Simulation summary

We ran RPBE + harmonic transition-state theory on rescaled r2SCAN geometries and vibrations on bromine interstitial migration in VSi2 [P6222, No. 180] (ground state Br_Si with the Si atom pushed out, slow axis [001]) (remark: not checked against measurements; the lowest interstitial has a host atom off its site, which may take a high barrier to reach; in the undisturbed crystal it would dissolve less, bind to vacancies much more strongly and perhaps move faster; the small cell strains the saddle, raising its energy; most of the impurity would be trapped at vacancies, so a measured diffusivity would be lower) and found that its log10 of the diffusivity in m²/s (100 °C) is -28.5, its log10 of the diffusivity in m²/s (400 °C) is -19.1, its log10 of the diffusivity in m²/s (800 °C) is -14.9, its activation energy of diffusion (Arrhenius slope at 400 °C) is 1.56 eV and its log10 of the diffusion prefactor D0 in m²/s (400 °C) is -7.5. We ran PBEsol + harmonic transition-state theory on rescaled r2SCAN geometries and vibrations on F migration by the interstitial mechanism in Pd [Fm-3m] (remark: not checked against measurements; run without spin, though r2SCAN would give the crystal moments; most of the impurity would be trapped at vacancies, so a measured diffusivity would be lower) and found that its log10 of the diffusivity in m²/s (100 °C) is -10.5, its log10 of the diffusivity in m²/s (400 °C) is -8.5, its log10 of the diffusivity in m²/s (800 °C) is -7.6, its activation energy of diffusion (Arrhenius slope at 400 °C) is 0.33 eV and its log10 of the diffusion prefactor D0 in m²/s (400 °C) is -6.0. We ran r2SCAN+rVV10 + harmonic transition-state theory on rescaled r2SCAN geometries and vibrations on I migration by the interstitial mechanism in TiSi2 [Fddd] (at rest I takes a site of Si and pushes that atom out, with a the shortest axis and c the longest, in the fastest direction, along [001]) (remark: not checked against measurements; the small cell strains the interstitial, raising its energy; the small cell strains the saddle, raising its energy; one saddle of the network is mostly a move of host atoms, with an assumed prefactor; one hop wasn't confirmed by a DFT saddle, so a barrier may be higher; most of the impurity would be trapped at vacancies, so a measured diffusivity would be lower) and found that its log10 of the diffusivity in m²/s (100 °C) is -47.1, its log10 of the diffusivity in m²/s (400 °C) is -28.9, its log10 of the diffusivity in m²/s (800 °C) is -20.5, its activation energy of diffusion (Arrhenius slope at 400 °C) is 3.02 eV and its log10 of the diffusion prefactor D0 in m²/s (400 °C) is -6.3. We ran RPBE + harmonic transition-state theory on rescaled r2SCAN geometries and vibrations on fluorine interstitial migration in W2C [P-31m, No. 162] (direction of maximum diffusivity, which lies in the (001) plane) (remark: not checked against measurements; most of the impurity would be trapped at vacancies, so a measured diffusivity would be lower; reaching this path from the most stable site may cost more) and found that its log10 of the diffusivity in m²/s (100 °C) is -21.4, its log10 of the diffusivity in m²/s (400 °C) is -14.8, its log10 of the diffusivity in m²/s (800 °C) is -11.8, its activation energy of diffusion (Arrhenius slope at 400 °C) is 1.09 eV and its log10 of the diffusion prefactor D0 in m²/s (400 °C) is -6.6. We ran r2SCAN+rVV10 + harmonic transition-state theory on rescaled r2SCAN geometries and vibrations on bromine interstitial migration in Al3Ti [I4/mmm, No. 139] (direction of highest diffusivity, parallel to the (001) plane, at equilibrium Br replaces one Al and pushes it off its site) (remark: not checked against measurements; one saddle of the network is mostly a move of host atoms, with an assumed prefactor; most of the impurity would be trapped at vacancies, so a measured diffusivity would be lower) and found that its log10 of the diffusivity in m²/s (100 °C) is -23.1, its log10 of the diffusivity in m²/s (400 °C) is -16.2, its log10 of the diffusivity in m²/s (800 °C) is -12.9, its activation energy of diffusion (Arrhenius slope at 400 °C) is 1.15 eV and its log10 of the diffusion prefactor D0 in m²/s (400 °C) is -7.6. When C migration by the interstitial mechanism in Ti2AlN [P63/mmc] (at rest C takes a site of N and pushes that atom out, in the slowest direction, along [001]) is calculated with RPBE + harmonic transition-state theory on rescaled r2SCAN geometries and vibrations (remark: not checked against measurements; the lowest interstitial has a host atom off its site, which may take a high barrier to reach; in the undisturbed crystal it would dissolve less, bind to vacancies more strongly and perhaps move faster; reaching this path from the most stable site may cost more), the log10 of the diffusivity in m²/s (100 °C) is -64.0, the log10 of the diffusivity in m²/s (400 °C) is -38.0, the log10 of the diffusivity in m²/s (800 °C) is -25.9, the activation energy of diffusion (Arrhenius slope at 400 °C) is 4.32 eV and the log10 of the diffusion prefactor D0 in m²/s (400 °C) is -5.6. When an excess chlorine atom in a-Ir45Ta55 (mean across supercells, quantum tunneling not included) is calculated with RPBE + harmonic transition-state theory on rescaled r2SCAN geometries and vibrations (remark: not checked against measurements; the glass itself settled at a site, which makes this unsure; a most stable site has a host atom moved to another place, and a lower one may have been missed; an unconverged hop may be higher; a site's energy may be too low, if the glass itself settled; for H in metallic glasses such barriers are mostly above the measured ones; a learned potential made the glass; may be off by several orders of magnitude), the log10 of the diffusivity in m²/s (25 °C) is -49.2, the log10 of the diffusivity in m²/s (100 °C) is -40.7 and the log10 of the diffusivity in m²/s (400 °C) is -25.6. When argon interstitial migration in IrO2 [P42/mnm, No. 136] (fastest direction: [001]) is calculated with r2SCAN + harmonic transition-state theory (remark: not checked against measurements; the small cell strains the saddle, raising its energy; most of the impurity would be trapped at vacancies, so a measured diffusivity would be lower), the log10 of the diffusivity in m²/s (100 °C) is -9.9, the log10 of the diffusivity in m²/s (400 °C) is -8.5, the log10 of the diffusivity in m²/s (800 °C) is -7.8, the activation energy of diffusion (Arrhenius slope at 400 °C) is 0.23 eV and the log10 of the diffusion prefactor D0 in m²/s (400 °C) is -6.7. When boron interstitial migration in AlV2C [P63/mmc, No. 194] (transport along [001], the axis of lowest mobility) is calculated with RPBE + harmonic transition-state theory on rescaled r2SCAN geometries and vibrations (remark: not checked against measurements; most of the impurity would be trapped at vacancies, so a measured diffusivity would be lower), the log10 of the diffusivity in m²/s (100 °C) is -40.0, the log10 of the diffusivity in m²/s (400 °C) is -24.7, the log10 of the diffusivity in m²/s (800 °C) is -17.7, the activation energy of diffusion (Arrhenius slope at 400 °C) is 2.53 eV and the log10 of the diffusion prefactor D0 in m²/s (400 °C) is -5.8. When carbon interstitial migration in TaSi2 [P6222, No. 180] (direction of minimum diffusivity, lying in the (001) plane) is calculated with r2SCAN + harmonic transition-state theory (remark: not checked against measurements; most of the impurity would be trapped at vacancies, so a measured diffusivity would be lower), the log10 of the diffusivity in m²/s (100 °C) is -17.1, the log10 of the diffusivity in m²/s (400 °C) is -12.2, the log10 of the diffusivity in m²/s (800 °C) is -9.9, the activation energy of diffusion (Arrhenius slope at 400 °C) is 0.83 eV and the log10 of the diffusion prefactor D0 in m²/s (400 °C) is -6.0. We ran PBEsol + harmonic transition-state theory on rescaled r2SCAN geometries and vibrations on hydrogen interstitial migration in Ta [P42/mnm, No. 136] (near-isotropic, value for the fastest direction, excluding tunneling) (remark: the same calculation in r2SCAN missed its lab check on activation energies) and found that its log10 of the diffusivity in m²/s (100 °C) is -12.6, its log10 of the diffusivity in m²/s (400 °C) is -9.7, its log10 of the diffusivity in m²/s (800 °C) is -8.4, its activation energy of diffusion (Arrhenius slope at 400 °C) is 0.47 eV and its log10 of the diffusion prefactor D0 in m²/s (400 °C) is -6.1. When P migration by the interstitial mechanism in MoN [Pnma] (at rest P takes a site of N and pushes that atom out, in the slowest direction, along [100]) is calculated with PBEsol + harmonic transition-state theory on rescaled r2SCAN geometries and vibrations (remark: not checked against measurements; the small cell strains the interstitial, raising its energy; the small cell strains the saddle, raising its energy; one saddle of the network is mostly a move of host atoms, with an assumed prefactor; a lower path may have been missed; most of the impurity would be trapped at vacancies, so a measured diffusivity would be lower; reaching this path from the most stable site may cost more), the log10 of the diffusivity in m²/s (100 °C) is -63.7, the log10 of the diffusivity in m²/s (400 °C) is -38.2, the log10 of the diffusivity in m²/s (800 °C) is -26.3, the activation energy of diffusion (Arrhenius slope at 400 °C) is 4.25 eV and the log10 of the diffusion prefactor D0 in m²/s (400 °C) is -6.4. When hydrogen interstitial migration in Ti5Si3 [P63/mcm, No. 193] (over-barrier hopping only, along [001], where diffusion is fastest) is calculated with r2SCAN+rVV10 + harmonic transition-state theory on rescaled r2SCAN geometries and vibrations (remark: not checked against measurements), the log10 of the diffusivity in m²/s (100 °C) is -12.7, the log10 of the diffusivity in m²/s (400 °C) is -9.8, the log10 of the diffusivity in m²/s (800 °C) is -8.5, the activation energy of diffusion (Arrhenius slope at 400 °C) is 0.47 eV and the log10 of the diffusion prefactor D0 in m²/s (400 °C) is -6.3. When F migration by the interstitial mechanism in Ti2CN [I41/amd] (at rest F takes a site of N and pushes that atom out, in the fastest direction, along [001]) is calculated with r2SCAN+rVV10 + harmonic transition-state theory on rescaled r2SCAN geometries and vibrations (remark: not checked against measurements; the lowest interstitial has a host atom off its site, which may take a high barrier to reach; in the undisturbed crystal it would dissolve less, bind to vacancies much more strongly and perhaps move faster; most of the impurity would be trapped at vacancies, so a measured diffusivity would be lower; reaching this path from the most stable site may cost more), the log10 of the diffusivity in m²/s (100 °C) is -35.7, the log10 of the diffusivity in m²/s (400 °C) is -23.1, the log10 of the diffusivity in m²/s (800 °C) is -17.2, the activation energy of diffusion (Arrhenius slope at 400 °C) is 2.10 eV and the log10 of the diffusion prefactor D0 in m²/s (400 °C) is -7.3. We ran RPBE + harmonic transition-state theory on rescaled r2SCAN geometries and vibrations on carbon interstitial migration in HfN [Fm-3m, No. 225] (in its equilibrium configuration C kicks out a host N atom and occupies its site) (remark: not checked against measurements; most of the impurity would be trapped at vacancies, so a measured diffusivity would be lower; reaching this path from the most stable site may cost more) and found that its log10 of the diffusivity in m²/s (100 °C) is -37.7, its log10 of the diffusivity in m²/s (400 °C) is -24.0, its log10 of the diffusivity in m²/s (800 °C) is -17.7, its activation energy of diffusion (Arrhenius slope at 400 °C) is 2.26 eV and its log10 of the diffusion prefactor D0 in m²/s (400 °C) is -7.1.